First-principles data

formula	case	functional	remark	height above the adsorbate-free surface's top heavy atom [Å]
clean β-Si₃N₄(0001) slab	O atom (bonded to C; O-C 1.14 Å; one of 3 alike) of intact adsorbed Mo(CO)6, surface coverage 0.67 nm⁻²	r2SCAN+rVV10	the surface is metastable, as it has a lower form; at best metastable, as a reacted form is lower	4.0
zinc-blende ZnS(110), with one H2S for each top Zn, a third of them split into SH and H	F atom (in F5W; bonded to W; F-W 1.86 Å; one of 4 alike) of the adsorbed product of the step S-H* + WF6 → S-WF5* + HF, coverage 0.82 per nm²	r2SCAN+rVV10	the surface is metastable, as it has a lower form; the product may have lower forms	2.4
bare C54-phase TiSi₂(001)	O atom (bonded to C; O-C 1.15 Å; one of 2 alike) of intact adsorbed Mo(CO)6, surface coverage 0.64 nm⁻²	r2SCAN+rVV10	the thin slab distorts; the surface is metastable, as it has a lower form; at best metastable, as a reacted form is lower	4.3
bare cubic TaN(100), distorted	N atom (bonded to 2 C and Zr, and to Ta of the surface; N-C 1.47 to 1.48 Å, N-Zr 2.33 Å, N-surface Ta 2.33 Å; one of 2 alike) of intact adsorbed Zr(NEtMe)4, coverage 0.65 per nm²	r2SCAN+rVV10	the thin slab distorts; the surface is metastable, as it has a lower form	1.8
0.25 ML O(fcc)/Ir(111)-(2×2)	F atom (bonded to Ti, and to Ir of the surface; F-Ti 2.08 Å, F-surface Ir 2.06 Å) of intact adsorbed TiF4, surface coverage 0.98 nm⁻²	r2SCAN+rVV10	partly dissociated, with a bond stretched by over 18%; a bond of the surface opens	0.8
clean (110)-oriented InP surface	Cl atom (bonded to Mo; Cl-Mo 2.42 Å) of intact adsorbed MoO2Cl2, surface coverage 0.68 nm⁻²	r2SCAN+rVV10	-	2.5
hydroxylated wurtzite ZnO(0001) (5.6 bridging OH/nm²)	Cl atom (in Cl2HSi; bonded to Si; Cl-Si 2.04 Å) of reacted SiHCl3 (split into Cl2HSi (on O) and Cl (on Zn)), surface coverage 0.92 nm⁻²	r2SCAN+rVV10	the slab has an unscreened polarization field; other products may be lower	3.6
F-terminated Si(100)-(2×1) (one F per dimer atom)	Cl atom (bonded to Al; Cl-Al 2.12 Å; one of 2 alike) of intact adsorbed AlCl3, surface coverage 0.85 nm⁻²	r2SCAN+rVV10	at best metastable, as a reacted form is lower	0.1
Si₀.₅Ge₀.₅(100)-p(2×2) (clean, asymmetric-dimer model)	Cl atom (bonded to Ta; Cl-Ta 2.31 Å; one of 3 alike) of intact adsorbed TaCl5, surface coverage 0.82 nm⁻²	r2SCAN+rVV10	one random arrangement of the alloy; partly dissociated, with a bond stretched by over 18%	2.1